{"formula": "SiO₂(101) (α-cristobalite, single SiOH: 4.9 nm⁻²)", "case": "C atom (in a molecule with no bond to the surface; bonded to 2 H and 2 C) of intact adsorbed (2,4-dimethylpentadienyl)(ethylcyclopentadienyl)ruthenium, coverage = 0.61/nm2", "xc": "PBEsol ΔSCF on r2SCAN+rVV10 geometries", "remark": "its lab check passed, but had no case like this", "C 1s XPS binding energy referred to the vacuum level of the surface before adsorption and calibrated to a single measured peak [eV]": 290.55}
{"formula": "clean amorphous InGaZnO₄ surface", "case": "C atom (in C6H15InN; bonded to 3 H and In) of reacted (3-dimethylaminopropyl)dimethylindium (split into C6H15InN (on O) and CH3 (on In)), coverage = 0.86/nm2", "xc": "HSE06 ΔSCF on r2SCAN+rVV10 geometries", "remark": "not checked against measurements; one small patch, and a learned potential made the glass; other products may be lower", "core-level C 1s binding-energy shift (relative to C bonded to 3 H and In in gaseous InMe2(dmp)) [eV]": 0.93}
{"formula": "fluorinated m-HfO₂(001) with 7.6 bridging F/nm²", "case": "surface O atom (bonded to 4 Hf; 2.5 Å below the surface's top heavy atom; one of 8 alike)", "xc": "r2SCAN+rVV10", "remark": "one of several forms of this termination; the surface is metastable, as it has a lower form", "minimum O–Hf bond length [Å]": 2.10, "length of the longest oxygen–hafnium bond [Å]": 2.25}
{"formula": "anatase TiO₂ co-doped with 2 La on Ti and 2 Cl on O sites per 8 formula units", "case": "stress-free P-1 cell, most stable atomic arrangement found, axes from the ideal anatase lattice (a ≤ b), evaluated for a single domain at 0 K with strain clamped", "xc": "DFT-LDA", "remark": "the same calculation in r2SCAN+rVV10 missed its lab check; the anatase cell is probably only metastable; the anatase cell is partly reconstructed", "lowest principal value of the static dielectric constant κ": 12.4, "middle eigenvalue of ε_static": 15.9, "static relative permittivity ε_r (maximum principal value)": 23.7}
{"formula": "ClF₃/Si(100)-(2×1)-H (one H bonded to each dimer atom)", "case": "adsorbed as the whole molecule, 0.85 per square nanometre", "xc": "ωB97M-V//r2SCAN+rVV10", "remark": "not checked against measurements; at best metastable, as a reacted form is lower in r2SCAN+rVV10", "ΔE_ads (negative means binding) [eV]": -0.09}
{"formula": "H adatom on Mo(110) already carrying 4.6 CN species/nm²", "case": "in-plane cell area 1.75 nm²", "xc": "rev-vdW-DF2", "Bader charge on the adsorbate (net) [e]": -0.40, "change in surface work function after adsorption [eV]": 0.00, "highest-frequency harmonic mode of the adsorbate [cm^-1]": 1282}
{"formula": "regular Ge-Ge bond site in the near-interface region of Ge(001) with a nitrided GeO₂ dielectric", "case": "1.1 Å into the Ge from interface 2, total charge +1, reaction: Ge-H-Ge → Ge-Ge + H on a nearby anion", "xc": "HISS", "remark": "one path at one site in one model; not checked against measurements", "forward reaction barrier [eV]": 1.95}
{"formula": "CoSi₂(111) (bare, Si-Co-Si termination)", "case": "surface Co atom (bonded to 7 Si, and to Si of the adsorbate; 0.4 Å below the adsorbate-free surface's top heavy atom) beside intact adsorbed SiH2(NMe2)2, coverage = 0.91/nm2", "xc": "r2SCAN ΔSCF on r2SCAN+rVV10 geometries", "remark": "its lab check passed, but had no case like this; partly dissociated, with a bond stretched by over 18%", "cobalt 2p3/2 core-electron binding energy shift (ΔCEBE) from the same level in the substrate [eV]": 0.11, "initial-state component of the Co 2p3/2 binding energy shift with respect to the substrate line [eV]": 0.15, "ΔBE_final(Co 2p3/2) vs. substrate peak [eV]": -0.04}